r2SCAN meta-GGA predicts that an oxygen interstitial defect complexed with a substitutional boron impurity at the carbon site (O(i)–B(C)) in 4H-SiC (4H host, defect of charge -1 at the C site having 4 Si atoms 1.89 Å away) has a Bader charge of Si (mean over 2 atoms 2.0 Å from the defect's centre) of 2.57 e, a Bader charge of Si (one atom 2.1 Å from the defect's centre) of 2.83 e, a Bader charge of Si (one atom 2.4 Å from the defect's centre) of 2.56 e, a Bader charge of Si (one atom 2.5 Å from the defect's centre) of 2.72 e, a Bader charge of C (mean over 2 atoms 2.8 Å from the defect's centre) of -2.70 e and a Bader charge of C (one atom 3.0 Å from the defect's centre) of -2.71 e.
LAK + defect scattering theory predicts that a Cl-for-Al substitution in Ru2Al3 (I4/mmm) (the 2a Al site) (remark: not checked against measurements) has a residual resistivity in the dilute limit (averaged over directions) of 36.3 μΩ cm per at.%.
r2SCAN meta-GGA predicts that InGaZnO4 (space group R3m) doped with 1.4×10²¹ cm⁻³ Hf on 11.1% of the Zn sites (layered Ga/Zn ordering, periodically repeated neutral impurities, r2SCAN lattice of the pure host crystal, spin-orbit coupling not included) (remark: the same calculation in HSE06 missed its lab check) has a calculated change in the band gap on doping (between the host-like band edges) of 0.124 eV.
r²SCAN-D4/SMD//B3LYP-D4 predicts that aqueous Si-N bond scission in Si(NH2)3-NH2 (a cluster representing silicon nitride) by H3PO4 in the presence of H3O⁺ (associative reaction path, 1 M etchant as a preformed complex, 3 added explicit waters) (remark: this method missed its lab check; probably overstates the barrier, as another protonated group would leave first; ωB97M-V's Si-N barriers are far below those from measured etch rates) has a Gibbs energy barrier at 25 °C (largest rise from the reactants or any minimum reached first, even off the path) of 86.9 kJ/mol and a log10 of the Eyring rate per bond in s⁻¹ (25 °C, 1 mol/L of preassociated etchant) of -2.4.
transition-state theory on rev-vdW-DF2//r²SCAN+rVV10 predicts that the reaction Mo(cht)(CO)3 → C10H7MoO3* + H* (by C-H scission; Mo(cht)(CO)3 = tricarbonyl(cycloheptatriene)molybdenum) at a full inhibitor layer of bis(dimethylamino)dimethylsilane (bound by SiMe2(NMe2)2 → SiC4H12N* + C2H6N*; 1.3 per nm²) on clean (110) facet of W (10 Pa gas pressure, 1.48 nm² cell) (remark: not checked against measurements; from a constrained structure, not a true saddle; the inhibitors move aside, over an unknown barrier; the top may be a constrained point on the way into the layer; with estimated vibrations) has a log10 of the net rate per site in s⁻¹, ignoring competing reactions (150 °C) of -15.2, a log10 of the net rate per site in s⁻¹, ignoring competing reactions (250 °C) of -13.3 and a log10 of the net rate per site in s⁻¹, ignoring competing reactions (350 °C) of -12.0.
r2SCAN meta-GGA gives an O atom (bonded to 1 In, 1 Ga and 2 Zn; 3.17 Å from the defect) at interstitial H (charge +1; as a hydroxyl; nearest metals Ga at 2.5 Å, Zn at 2.6 Å, In at 2.7 Å, Zn at 2.8 Å and In at 3.0 Å) in amorphous In-Ga-Zn oxide (In:Ga:Zn = 2:1:1) (remark: not checked against measurements; a learned potential made the glass; includes a lasting rearrangement of the glass; without the cell's charged background, about 0.2 eV higher per unit of positive charge; with the core hole its sign may differ) an initial-state O 1s binding-energy shift (relative to its element's mean in the defect-free film) of 0.42 eV and an initial-state O 1s binding-energy shift (relative to the same atom without the defect) of 0.28 eV.
r²SCAN+rVV10 gives an unsupported 5-cation-layer (111) slab cleaved from ferroelectric o-HfO2 (Pca21) (c-axis polarization, 1×2 surface periodicity, positive face gaining and negative face losing 1 O²⁻ per 90 Å²) (remark: not checked against measurements) a surface energy (mean of both faces) of 1.69 J/m2, an energy relative to the bulk monoclinic (P21/c) phase of 519.7 meV per cation, an energy of the crystal that it was cut from relative to the bulk monoclinic (P21/c) phase of 44.8 meV per cation, an energy change from the bare film (per pair of charges put on the faces, negative if favorable) of -0.776 eV, a vacuum level at the polarization's positive face minus that at its negative face of 0.25 eV and a change in ionisation energy from the bare film (from the bulk band edge, mean of both faces) of -0.08 eV.
r²SCAN+rVV10 predicts that the reaction In* + 3 F* + PMe3(g) → In vacancy + InF3(PMe3)(g) at a top In atom (originally bonded to 3 O and 3 F) on bixbyite-structure In2O3(111) fluorinated to 3.4 F per nm² (cell area 1.78 nm²) (remark: not checked against measurements) has an overall reaction energy per atom removed of 4.90 eV.
LAK on r²SCAN geometries gives a Ga atom (with a share of the trapped electrons; neighbours O at 1.86, 1.86 and 1.88 Å; nearest metal Zn at 2.45 Å; 1.96 Å from the defect) at an O vacancy (charge 0; the missing O was bonded to 1 In, 1 Ga and 1 Zn; nearest metals Zn at 1.3 Å, Ga at 2.0 Å, In at 2.4 Å, Ga at 3.2 Å and Ga at 3.5 Å) in a-InGaZnO4 (cooling rate 270 K/ps) (remark: such values missed their lab check; a learned potential made the glass; the sign means little, as η is near 1) a quadrupole coupling C_Q of ⁷¹Ga of -8.7 MHz and a field-gradient asymmetry η of 0.84.
r²SCAN ΔSCF on r²SCAN+rVV10 geometries predicts that a C atom (bonded to 3 H and C; one of 3 alike) of gaseous (tert-butyl)phosphine (PH2(tBu)) (free molecule) has a core-level C 1s binding energy (from the vacuum level, calibrated to one measured line) of 290.52 eV, a core-level C 1s binding-energy shift (relative to C bonded to 4 H in gaseous CH4) of -0.32 eV, an initial-state part of the C 1s shift (relative to C bonded to 4 H in gaseous CH4) of 0.45 eV and a final-state (screening) part of the C 1s shift (relative to C bonded to 4 H in gaseous CH4) of -0.77 eV.
LAK on r²SCAN geometries gives a Ga atom (bonded to 4 O at 1.82 to 1.90 Å) in amorphous In-Ga-Zn oxide (In:Ga:Zn = 4:2:3) (defect-free, quenched sample 6) (remark: such values missed their lab check; a learned potential made the glass; the sign means little, as η is near 1) a quadrupole coupling C_Q of ⁷¹Ga of -12.5 MHz.
HSE06 hybrid DFT gives an O vacancy next to 2 substitutional N on 2 neighboring O sites, near the interface of amorphous Al2O3 on amorphous InGa3Zn2O8 (distance from interface 1 into the amorphous Al2O3: 0.7 Å) (remark: one site in one model; this method missed its lab check) an isotropic N-14 hyperfine coupling of the atom with the most spin (charge state +1) of 25.5 MHz.
ωB97M-V/C-PCM//B3LYP-D4 gives the aqueous reaction H2O + H16GeSi9 (SMILES [SiH2]1[SiH]2[SiH2][SiH]3[SiH2][SiH]1[SiH2][SiH]([SiH2]2)[GeH2]3) → H18GeOSi9 (SMILES O[SiH]1[SiH2][SiH]2[SiH2][SiH]([GeH3])[SiH2][SiH]([SiH2]1)[SiH2]2) (undissociated solutes at 1 mol L⁻¹ in pure water, no explicit solvent molecules) (remark: checked against only a few measurements) a Gibbs energy of reaction at 25 °C of -13.1 kJ/mol.
HSE06 hybrid DFT gives a substitutional carbon impurity at the nitrogen site (C(N)) in β-Si3N4 (most stable configuration of each charge state) (remark: not checked against measurements) a relaxation volume (charge +1, Fermi level at the valence band top) of 1.4 Å³, a relaxation volume (charge +1, Fermi level at the conduction band bottom) of 3.6 Å³, a slope of the formation energy with tensile biaxial strain in the (001) plane (charge +1, Fermi level at the valence band top) of -235 meV/% and a slope of the formation energy with tensile strain under uniaxial stress along [100] (charge +1, Fermi level at the valence band top) of -68 meV/%.
HSE06-D3(BJ)//r²SCAN+rVV10 predicts that a full inhibitor layer of butanal (bound by butanal → C4H8O*) on a-MoO3 surface (4.1 OH nm⁻²) representing the native oxide of molybdenum (grafting density 4.8 molecules/nm², 1.46 nm² simulation cell) (remark: r2SCAN+rVV10 missed its lab check on layers' densities and losses; one patch of a glass that a learned potential made; some protons have moved; this layer may not form) has a mean reaction energy per molecule of -0.55 eV and a reaction energy of putting back the most weakly held molecule of -0.33 eV.
transition-state theory with Eckart tunneling on PW6B95-D3(BJ)//ωB97X-D3(BJ) predicts that the gas-phase reaction MoO2Br2 + B(OH)(OSiH3)2 → MoO(OB(OSiH3)2)(OH)Br2 (second reactant: a molecular model of boron's hydroxyl; surface modeled: silica) (remark: not checked against measurements; part of the path wasn't followed, so the barrier may be higher) has a log10 of the rate constant in cm³ molecule⁻¹ s⁻¹ (100 °C, high-pressure limit) of -27.4, a log10 of the rate constant in cm³ molecule⁻¹ s⁻¹ (200 °C, high-pressure limit) of -25.1, a log10 of the rate constant in cm³ molecule⁻¹ s⁻¹ (300 °C, high-pressure limit) of -23.6 and a log10 of the rate constant in cm³ molecule⁻¹ s⁻¹ (400 °C, high-pressure limit) of -22.5.